Calculated properties

amorphous 3:1:2 indium-gallium-zinc oxide, O atom (of a hydroxyl; neighbours In at 2.15 Å (which has 6 O), In at 2.17 Å (6 O), Zn at 2.25 Å (5 O); H at 0.970 Å; 0.97 Å from the defect) at interstitial H (charge -1; as a hydroxyl; nearest metals In at 2.6 Å, In at 2.6 Å, Ga at 2.7 Å, Zn at 2.8 Å and In at 3.1 Å) | r²SCAN (remark: such values missed their lab check; a learned potential made the glass; it may ionize in a larger cell; metals trap two of the electrons, and in HSE06 such forms are almost never as stable as charge +1) | quadrupole coupling C_Q of ¹⁷O: -5.37 MHz | field-gradient asymmetry η: 0.74
amorphous ternary oxide containing gallium and zinc in a mole ratio of 5 to 1, O atom (bonded to 3 Ga; to 2 Ga without the defect; 3.97 Å from the defect) at interstitial H (charge +1; as a hydroxyl; nearest metals Ga at 2.4 Å, Ga at 2.6 Å, Ga at 2.6 Å, Ga at 2.8 Å and Ga at 3.4 Å) | r²SCAN (remark: such values missed their lab check; a learned potential made the glass; includes a lasting rearrangement of the glass) | quadrupole coupling C_Q of ¹⁷O: 6.47 MHz | field-gradient asymmetry η: 0.34
amorphous 2:1:1 indium-gallium-zinc oxide, O atom (bonded to 3 In and 1 Zn; 2.69 Å from the defect) at interstitial H (charge -1; as H on metal; nearest metals Zn at 1.7 Å, Zn at 1.7 Å, In at 2.5 Å, Ga at 3.0 Å and Zn at 3.2 Å) | LAK on r2SCAN geometries (remark: such values missed their lab check; a learned potential made the glass; usually not the lowest form at this charge) | quadrupole coupling C_Q of ¹⁷O: 1.04 MHz
amorphous ternary oxide containing indium and gallium in a mole ratio of 1 to 2, O atom (bonded to 2 In and 1 Ga; 3.50 Å from the defect) at interstitial H (charge +1; as a hydroxyl; nearest metals Ga at 2.5 Å, In at 2.6 Å, In at 2.6 Å, In at 2.9 Å and In at 2.9 Å) | LAK on r2SCAN geometries (remark: such values missed their lab check; a learned potential made the glass; includes a lasting rearrangement of the glass) | quadrupole coupling C_Q of ¹⁷O: 4.92 MHz
InGaZnO₄ in the amorphous phase, O atom (bonded to 3 In and 1 Ga; to 2 In and 1 Ga without the defect; 3.15 Å from the defect) at interstitial H (charge -1; as H on metal; nearest metals Zn at 1.8 Å, In at 1.8 Å, In at 2.6 Å, In at 3.2 Å and Ga at 3.3 Å) | LAK on r2SCAN geometries (remark: such values missed their lab check; a learned potential made the glass; usually not the lowest form at this charge; includes a lasting rearrangement of the glass) | quadrupole coupling C_Q of ¹⁷O: 2.43 MHz
amorphous 1:3:2 indium-gallium-zinc oxide, O atom (bonded to 1 In and 2 Ga; 2.73 Å from the defect) at an O vacancy holding two H (charge +2; as one H on metal and a hydroxyl; the missing O was bonded to 2 In, 1 Ga and 1 Zn; nearest metals Ga at 1.7 Å, In at 2.2 Å, Zn at 2.6 Å, In at 2.7 Å and Ga at 3.7 Å) | HSE06 on r2SCAN geometries (remark: such values missed their lab check; a learned potential made the glass) | quadrupole coupling C_Q of ¹⁷O: 4.11 MHz
amorphous 1:3:6 indium-gallium-zinc oxide, O atom (bonded to 1 Ga and 3 Zn at 1.88 to 2.07 Å), pristine, quenched model 1 | r²SCAN (remark: such values missed their lab check; a learned potential made the glass) | quadrupole coupling C_Q of ¹⁷O: -3.25 MHz | field-gradient asymmetry η: 0.27
amorphous 2:1:2 indium-gallium-zinc oxide, O atom (bonded to 2 Ga and 2 Zn at 1.85 to 2.36 Å), pristine, quenched model 3 | LAK on r2SCAN geometries (remark: such values missed their lab check; a learned potential made the glass) | quadrupole coupling C_Q of ¹⁷O: 2.44 MHz